Simulation summary

Mo6 cluster on freestanding monolayer MoS2 with one in 16 top S atoms missing, lowest form found, unreacted with the surface by r²SCAN+rVV10 (remark: this method missed its lab check; each separated part has a vacancy of its own; rests on an intact structure that is metastable against reacting with the surface; the program warned about an electronic state) -> dissociation energy into adsorbed 4-atom and 2-atom clusters 1.01 eV, dissociation energy into adsorbed 3-atom and 3-atom clusters 1.85 eV